{"formula": "AlGeSe3", "sg": "P-31m", "xc": "HSE06", "computed lowest direct bandgap [eV]": 2.37}
{"formula": "cubic AlAs₄In₃", "sg": "P4̄3m, no. 215", "xc": "HSE06", "computed lowest direct bandgap [eV]": 0.96, "computed band gap with SOC [eV]": 0.84, "mass density [g cm⁻³]": 5.17, "formation energy with respect to competing phases [meV atom⁻¹]": 10}
{"formula": "tetragonal MgSiTe₄Zn", "sg": "I4̄, no. 82", "xc": "r2SCAN", "computed lowest direct bandgap [eV]": 1.97}
{"formula": "tetragonal AlCuMg₂Se₄", "sg": "I4̄2m, no. 121", "xc": "HSE06", "computed lowest direct bandgap [eV]": 2.77}
{"formula": "PbAl2O4", "sg": "Ama2", "xc": "r²SCAN0", "computed lowest direct bandgap [eV]": 6.32, "mass density [g cm⁻³]": 5.51, "formation energy with respect to competing phases [meV atom⁻¹]": 16, "measured": "PbAl2O4 (P21): density = 5.64 g/cm³"}
{"formula": "BaGa2As2", "sg": "P21/c", "xc": "HSE06", "computed lowest direct bandgap [eV]": 1.86, "computed band gap with SOC [eV]": 1.73}
{"formula": "triclinic Cs₄In₂S₅", "sg": "P1̄, no. 2", "xc": "HSE06", "computed lowest direct bandgap [eV]": 3.28}
{"formula": "trigonal HgLu₂O₄", "sg": "P3̄m1, no. 164", "xc": "HSE06", "computed lowest direct bandgap [eV]": 3.74, "computed band gap with SOC [eV]": 3.47}